DFT results

Task: estimate the PBEsol on r²SCAN geometries result for a lattice C atom given an initial recoil energy in SiC (space group P6₃mc) (single 42.8 eV recoil event, 4H structure, one of the nonequivalent lattice sites, 4-fold coordinated by Si, 192-atom simulation cell, T = 0 K, initial velocity ~3° from directly toward a bonded atom, at 3° to a nearest-neighbor direction and 68° to the c-axis, aimed 0.1 Å wide of the Si atom 1.9 Å ahead) (remark: not checked against measurements).
Answer: max. PE over trajectory frames (perfect lattice taken as zero) 32.08 eV